r²SCAN on r²SCAN+rVV10 geometries gives a surface W atom (bonded to 10 W, and to O and S of the adsorbate; 0.1 Å above the adsorbate-free surface's top heavy atom) beside reacted SOCl2 (split into S (on W), O (on W) and 2 × Cl (on W)) on pristine tungsten (110) substrate (at a coverage of 0.88/nm²) (remark: other products may be lower) a Bader charge of W (ground state) of 0.47 e and a Bader charge of W (with the core hole, counting its charge) of -0.07 e. r²SCAN on r²SCAN+rVV10 geometries predicts that a W atom (bonded to 5 Cl, and to 4 Al of the surface) of intact adsorbed WCl5 on bare Al(111) (coverage 0.91 per nm²) (remark: may be in another magnetic state) has a Bader charge of W (ground state) of 0.46 e, a Bader charge of W (with the core hole, counting its charge) of 0.06 e and an adsorbate's gain of Bader electrons with the core hole (which overstates the charge transfer) of 1.24.